formula & method & O adsorption energy at 1/4 ML [eV] & O adsorption energy from 1/4 to 1/2 ML [eV] & change in work function at 1/4 ML [eV] & upright O vibration at 1/4 ML [cm⁻¹] \\
\hline
oxygen on Mo(110) & BEEF-vdW (Quantum ESPRESSO) & -4.04 & -3.84 & 0.18 & 477 \\